half-Heusler MgPdSb, structure optimized with r2SCAN
functional: r2SCAN meta-GGA
mean Fermi velocity: 9.18 ×10⁵ m/s

clean Cu(111), reaction [C2H3O2]* + Ru(EtCp)2 → EtCp* + [C2H3O2]Ru(EtCp)* (Ru(EtCp)2 = bis(ethylcyclopentadienyl)ruthenium) at a full inhibitor layer of acetic acid (bound by AcOH → C2H3O2* + ½ H2; 6.7 per nm²), 1.48 nm² slab cell, gas phase at 10 Pa
functional: transition-state theory on optB88-vdW//r²SCAN+rVV10
remark: not checked against measurements; a surface atom is drawn up, over an unknown barrier; from a constrained structure, not a true saddle; with estimated vibrations
Arrhenius activation energy of the reaction from the adsorbed state (250 °C): 4.10 eV
log10 of the rate constant of the reaction from the adsorbed state in s⁻¹ (250 °C): -25.7
log10 of the reaction probability per collision (250 °C): -38.6

C (space group Fd-3m), Bi on C's site, charge +1, no free-carrier scattering, 1e20 defects/cm³
functional: r²SCAN + T-matrix and Boltzmann transport
remark: this method missed its lab check on dopants that give free carriers
lattice thermal conductivity at 200 K: 434 W/(m K)
lattice thermal conductivity at 400 K: 404 W/(m K)
lattice thermal conductivity at 600 K: 378 W/(m K)

iridium (space group Fm3̄m, No. 225), substrate-free layer, 1.11 nm thick, parallel to the (111) plane, 5-atomic-layer slab, ordered F adsorption on the top side at a coverage of 7.8 × 10¹⁴ atoms/cm²
functional: RPBE on rescaled r²SCAN geometries
density of states at the Fermi level (per atom of the conductor): 1.21 states/(eV atom)

a free-standing (112) film of 8 cation layers cut from tetragonal (P42/nmc) Hf0.5Zr0.5O2, indexed on a 3.6 × 3.6 × 5.2 Å cell, Hf and Zr in alternate planes, with 3 × (O replaced by 2 F) on each face per 37 Å² cell
functional: one-shot HSE06 on r²SCAN+rVV10 orbitals and geometries
remark: not checked against measurements; the film left that phase as it relaxed, and what it became depends on the search
excess energy per surface area (mean of both faces, relative to the crystal and free HF and H2O at 0 K): -1.180 J/m²
energy relative to the bulk monoclinic (P21/c) phase and free HF and H2O at 0 K: -211.7 meV per cation

the reaction 5 Al(CH3)3(g) + TiF4(g) → TiAl(s) + 4 Al(CH3)2F(g) + 7 CH3(g)
functional: optB88-vdW//rev-vdW-DF2
remark: this method missed its lab check, putting depositions too far uphill
electronic reaction energy: 11.58 eV
reaction free energy with each gas at 1 bar (200 °C): 7.72 eV
reaction free energy with each gas at 1 bar (300 °C): 7.04 eV
reaction free energy with each gas at 1 bar (400 °C): 6.36 eV

TiO₂(101) (anatase, clean surface), O atom (bonded to Mo, and to Ti of the surface) of intact adsorbed MoO2Cl2, adsorption density 0.86 nm⁻²
functional: r²SCAN ΔSCF on r²SCAN+rVV10 geometries
remark: not checked against measurements; partly dissociated, with a bond stretched by over 18%
core-level O 1s binding-energy shift (relative to O bonded to Mo in gaseous MoO2Cl2): -2.09 eV
initial-state part of the O 1s shift (relative to O bonded to Mo in gaseous MoO2Cl2): -0.46 eV
final-state (screening) part of the O 1s shift (relative to O bonded to Mo in gaseous MoO2Cl2): -1.63 eV

zinc-blende Si₀.₅Ge₀.₅ (space group F4̄3m, No. 216), germanium–silicon divacancy, an ordered alloy, charge -3, spin 1/2, about C1 symmetry, nucleus: Ge with 3 Si at 2.42 to 2.44 Å, with the most spin
functional: HSE06 hybrid DFT
remark: sensitive to the k-mesh; the isotropic part lacks core polarization
principal ⁷³Ge hyperfine value (smallest in size): -204 MHz
principal ⁷³Ge hyperfine value (middle in size): -205 MHz
principal ⁷³Ge hyperfine value (largest in size): -242 MHz

CaF2 (space group Fm-3m), Si on F's site
functional: r2SCAN meta-GGA
distance from the Si atom to its nearest neighbour, F (charge +1): 1.85 Å
displacement of the Si atom from the lattice site (charge +1): 1.86 Å
distance from the Si atom to its nearest neighbour, F (charge 0): 2.15 Å
displacement of the Si atom from the lattice site (charge 0): 1.49 Å
distance from the Si atom to its nearest neighbour, Ca (charge -1): 2.56 Å
displacement of the Si atom from the lattice site (charge -1): 0.75 Å

diamond cubic Si (space group Fd-3m), Au on Si's site next to B on Si's site, charge +1, C3v symmetry
functional: HSE06 at r²SCAN's lattice
mean distance from B to 3 Si neighbours (for the defect's B, 64-site cell, one k-point): 2.057 Å

gas-phase reaction TiMe → Ti + Me
functional: CCSD(T)//PBE0-D3(BJ)
remark: a ground state's spin is unsure; a large T1 diagnostic
bond dissociation enthalpy at 298 K: 195.2 kJ/mol

amorphous ternary oxide containing indium and zinc in a mole ratio of 1 to 3, Zn atom (bonded to 4 O; 2.34 Å from the defect) at an O vacancy holding one H (charge +1; as H on metal; the missing O was bonded to 1 In and 3 Zn; nearest metals In at 1.9 Å, Zn at 2.0 Å, Zn at 2.0 Å, Zn at 2.3 Å and Zn at 3.4 Å)
functional: LAK on r²SCAN geometries
remark: such values missed their lab check; a learned potential made the glass; includes a lasting rearrangement of the glass
quadrupole coupling C_Q of ⁶⁷Zn: 23.9 MHz

wurtzite GaN doped with 16.7% Dy on the cation sites, stress-free, one Ga₄₀Dy₈N₄₈ SQS, homogeneous ferroelectric reversal along the path through the layered-hexagonal nonpolar reference
functional: r2SCAN meta-GGA
remark: not checked against measurements
switching barrier: 372.5 meV per formula unit
energy of the reversed state relative to the start, with the dopants left in place: 3.2 meV per formula unit
spontaneous polarization (half the charge switched along c): 120.7 μC/cm²

amorphous InGaZnO4 (cooled at 3 K/ps), O atom (neighbours Zn at 1.91 Å (which has 4 O), Ga at 1.92 Å (5 O), In at 2.13 Å (6 O)), defect-free, quenched sample 2, 1 eV broadening, energy scale calibrated to ZnO's measured peak
functional: r²SCAN with a full core hole
remark: such values missed their lab check; a learned potential made the glass
onset of the O K-edge absorption (where the cross-section reaches 0.25 Mb): 532.03 eV
centroid of the O K-edge absorption (over 528 to 548 eV): 538.39 eV
peak energy of the O K-edge absorption (1st of 3 peaks): 534.1 eV
peak energy of the O K-edge absorption (2nd of 3 peaks): 537.4 eV
peak energy of the O K-edge absorption (3rd of 3 peaks): 540.7 eV

monolayer WSe₂ on bilayer MoSe₂ in the AbA BaB AbA stacking configuration, sites labeled bottom to top, uppercase for anions and lowercase for cations, strained to the same lattice parameter
functional: DFT-LDA
remark: not checked against measurements
spacing between the facing atomic planes of layers 1 and 2 (from the bottom): 3.051 Å
spacing between the facing atomic planes of layers 2 and 3 (from the bottom): 3.060 Å

the reaction WO2Cl2* + Zn* → WO2Cl* + ZnCl* on W(110)
functional: rev-vdW-DF2
remark: this method missed its lab check; a pose with a barely broken bond is lower; only an estimate, as no saddle converged
activation barrier from the separately adsorbed reactants: 0.23 eV

surface reaction Al(N(CH₃)₂)3(ads) + IrF₆(ads) → Al(N(CH₃)₂)3F(ads) + IrF₅(ads) on Al/Ir-terminated IrAl(110)
functional: rev-vdW-DF2
remark: this method missed its lab check; the surface itself rearranges; only an estimate, as no saddle converged; the top lies below the separated reactants or products
activation barrier from the separately adsorbed reactants: -0.17 eV

CoCl₂(101̄4) slab, reaction Co* + Cl* + CH3OH(g) → Co(OCH3)* + HCl(g) at a top Co atom (originally bonded to 5 Cl), 1.49 nm^2 surface supercell
functional: r²SCAN+rVV10
remark: not checked against measurements
reaction energy of the ligand's uptake: 0.41 eV

Ti guest atoms at the symmetric (202̄1)[12̄10] tilt boundary of hcp Ru, dopant on Ru site, 4.18 dopant atoms/nm²
functional: LAK + Landauer transport
remark: the same calculation in r2SCAN missed its lab check on pure metals' clean boundaries; may not be converged
specific resistance added to the clean boundary's: 0.179 fΩ m²
specific resistance: 0.646 fΩ m²
mean electron reflection probability: 49.3 %
Landauer conductance per area: 0.7634 ×10¹⁵ S/m²

reaction [WO₂F₃(H₂O)]⁻ + HF ⇌ [WOF₄(OH)]⁻ + H₂O in aqueous solution
functional: ωB97M-V/C-PCM//B3LYP-D4 with no outer waters
remark: not checked against measurements, and ωB97M-V/SMD's mean absolute error on binding constants is 8.1 log units
log10 of the equilibrium constant at 25 °C: 3.7

amorphous Ga2O3, O atom (of a hydroxyl; neighbours Ga at 1.85 Å (which has 4 O), Ga at 2.16 Å (5 O); H at 0.985 Å; 0.99 Å from the defect) at an O vacancy holding two H (charge +2; as one H on metal and a hydroxyl; the missing O was bonded to 3 Ga; nearest metals Ga at 1.8 Å, Ga at 1.8 Å, Ga at 2.6 Å, Ga at 3.1 Å and Ga at 3.5 Å)
functional: LAK on r²SCAN geometries
remark: such values missed their lab check; a learned potential made the glass
quadrupole coupling C_Q of ¹⁷O: 7.72 MHz
field-gradient asymmetry η: 0.35

isolated neutral H–Te diatomic system, most stable electronic state found, E = 0 for the dissociated atoms
functional: scalar-relativistic MP2
remark: not checked against measurements
interaction energy (0.6 Å apart): 72.97 eV
interaction energy (0.7 Å apart): 44.59 eV
interaction energy (0.8 Å apart): 27.06 eV
interaction energy (0.9 Å apart): 15.77 eV
interaction energy (1 Å apart): 8.459 eV
interaction energy (1.1 Å apart): 3.761 eV

gaseous Ga(OH2), name: aquagallium
functional: binary-encounter-Bethe (BEB) theory on Hartree-Fock orbitals with an ωB97M-V threshold
remark: not checked against measurements
total electron-impact ionization cross section at 50 eV: 7.05 Å²
total electron-impact ionization cross section at 70 eV: 6.97 Å²
total electron-impact ionization cross section at 100 eV: 6.52 Å²
total electron-impact ionization cross section at 200 eV: 5.09 Å²
total electron-impact ionization cross section at 500 eV: 3.12 Å²
total electron-impact ionization cross section at 1000 eV: 1.97 Å²

2H-tungsten diselenide, oxygen substitutional on selenium paired with interstitial hydrogen, 2H polytype, at the measured lattice, charge +1, atom: O with 1 H at 0.97 Å and 3 W at 2.19 Å, part of the defect
functional: HSE06 ΔSCF on r²SCAN geometries
remark: such values missed their lab check
core-level O 1s binding-energy shift (relative to O on Se's site at charge 0): 2.99 eV

vapor-phase elimination of atomic H from PH₂(SiH₃) to give PH(SiH₃)
functional: CCSD(T)//ωB97X-D3(BJ)
remark: not checked against measurements
bond dissociation energy at 0 K: 3.45 eV

isolated neutral P–Pb diatomic system, most stable electronic state found, E = 0 for the dissociated atoms
functional: scalar-relativistic LDA
remark: not checked against measurements; lacks spin-orbit coupling, which matters here
interaction energy (1 Å apart): 143.1 eV
interaction energy (1.1 Å apart): 91.91 eV
interaction energy (1.2 Å apart): 59.65 eV
interaction energy (1.3 Å apart): 38.55 eV
interaction energy (1.4 Å apart): 24.34 eV
interaction energy (1.5 Å apart): 14.66 eV

clean m-HfO₂(1̄11), O atom (bonded to C; 2.9 Å above the adsorbate-free surface's top heavy atom; one of 2 alike) of intact adsorbed Mo(CO)6, adsorption density 0.76 nm⁻²
functional: r²SCAN ΔSCF on r²SCAN+rVV10 geometries
remark: not checked against measurements
core-level O 1s binding-energy shift (relative to O bonded to C in gaseous hexacarbonylmolybdenum): -1.53 eV
initial-state part of the O 1s shift (relative to O bonded to C in gaseous hexacarbonylmolybdenum): -0.51 eV
final-state (screening) part of the O 1s shift (relative to O bonded to C in gaseous hexacarbonylmolybdenum): -1.02 eV

layered hexagonal (held flat) Al0.83Sc0.17N with In on 4.17% of the cation sites, stress-free, one quasi-random Al38Sc8In2N48 cell
functional: r²SCAN+rVV10
mean Bader charge of Al: 2.52 e
mean Bader charge of In: 1.66 e
mean Bader charge of Sc: 1.88 e
mean Bader charge of N: -2.38 e

gaseous TeO2Cl, name: chlorodioxotellurium
functional: ωB97X-D3(BJ)
shortest Te-O distance (center to ligand): 1.766 Å
longest Te-O distance (center to ligand): 1.914 Å
Te-Cl distance: 2.320 Å
smallest Cl-Te-O angle: 97 degrees
largest Cl-Te-O angle: 103 degrees
O-Te-O angle: 105 degrees

zinc-blende gallium(III) arsenide, arsenic vacancy, charge +3, atom: Ga with 3 As at 2.39 Å, 3.0 Å from the defect
functional: r2SCAN meta-GGA
Bader charge of Ga (ground state): 0.62 e
change in the Bader charge of Ga (from the perfect crystal): -0.05 e

MoI₄ on Si-terminated hexagonal MoSi₂(101̄1)
functional: detailed balance with unit sticking on RPBE//rev-vdW-DF2
remark: the same calculation in rev-vdW-DF2 missed its lab check on binding energies; the surface itself rearranges
log10 of the desorption rate constant in s⁻¹ (200 °C): 3.7
log10 of the desorption rate constant in s⁻¹ (300 °C): 6.3
log10 of the desorption rate constant in s⁻¹ (400 °C): 8.2

amorphous Si₃N₄ surface with 4.3 NH₂ nm⁻² and 4.3 NH nm⁻², reaction N-H* + Ru(EtCp)2 → N-Ru(EtCp)* + EtCpH (Ru(EtCp)2 = bis(ethylcyclopentadienyl)ruthenium) at a full inhibitor layer of acetic acid (bound by AcOH + NH2* → C2H3O2* + NH3; 4.3 per nm²), 1.16 nm² slab cell, gas phase at 10 Pa
functional: transition-state theory on r²SCAN+rVV10
remark: not checked against measurements; its edge-sharing tetrahedra may be unusually reactive; one patch of a glass that a learned potential made; the slab has a lower form; with estimated vibrations
Arrhenius activation energy of desorption of the gaseous product (250 °C): 0.66 eV
log10 of the prefactor of desorption of the gaseous product in s⁻¹ (250 °C): 18.4
log10 of the rate constant of desorption of the gaseous product in s⁻¹ (250 °C): 12.0